Simulation summary

Formula & Case & Method & Remark & Result \\
\hline
a-Si$_3$N$_4$ slab terminated by NH$_2$ (4.3 nm⁻²) and NH (4.3 nm⁻²) & reaction N-H* + MoCl5 → N-MoCl4* + HCl at a full inhibitor layer of octylphosphonic acid (bound by OctPO3H2 + NH2* → PC8H18O3* + NH3; 4.3 per nm²), less one molecule per cell,, 1.16 nm² cell & r2SCAN+rVV10 & not checked against measurements; a higher saddle may lie on the way; from a constrained structure, not a true saddle; its edge-sharing tetrahedra may be unusually reactive; one patch of a glass that a learned potential made; the reference layer relaxed to a lower form; the slab has a lower form & transition-state level, with the zero of energy at the separated reactants 2.91 eV; reaction barrier from the adsorbed state 3.42 eV; change in transition-state energy due to the inhibitor (inhibited − uninhibited, most favorable site on each) 3.91 eV \\
amorphous HfO$_2$ surface bearing 6.7 OH groups per nm² & reaction O-H* + Hf(NMe2)4 → O-Hf(NMe2)3* + HNMe2 (Hf(NMe2)4 = tetrakis(dimethylamido)hafnium) at a full inhibitor layer of chlorotrimethylsilane (bound by SiMe3Cl + H* → SiC3H9* + HCl; 2.5 per nm²), less one molecule per cell,, 1.19 nm² cell & ωB97M-V//r2SCAN+rVV10 & not checked against measurements; from a constrained structure, not a true saddle; one patch of a glass that a learned potential made & transition-state level, with the zero of energy at the separated reactants -1.37 eV; change in transition-state energy due to the inhibitor (inhibited − uninhibited, most favorable site on each) 0.76 eV \\
amorphous TiO$_2$ surface bearing 4.1 OH groups per nm² & reaction O-H* + Hf(NMe2)4 → O-Hf(NMe2)3* + HNMe2 (Hf(NMe2)4 = tetrakis(dimethylamido)hafnium) at a full inhibitor layer of bis(dimethylamino)dimethylsilane (bound by SiMe2(NMe2)2 + H* → SiC4H12N* + C2H7N; 2.0 per nm²), 1.46 nm² cell & optB88-vdW//r2SCAN+rVV10 & not checked against measurements; from a constrained structure, not a true saddle; one patch of a glass that a learned potential made; the true top may be higher & transition-state level, with the zero of energy at the separated reactants -0.48 eV; reaction barrier from the adsorbed state 0.68 eV; change in transition-state energy due to the inhibitor (inhibited − uninhibited, most favorable site on each) 1.69 eV \\
amorphous SiO$_2$ surface bearing 4.1 OH groups per nm² & reaction O-H* + TiBr4 → O-TiBr3* + HBr, 1.45 nm² cell & rev-vdW-DF2//r2SCAN+rVV10 & r2SCAN+rVV10 missed its lab check on barriers; a higher saddle may lie on the way; a lower path may exist; one patch of a glass that a learned potential made; the slab has a lower form & transition-state level, with the zero of energy at the separated reactants -0.10 eV \\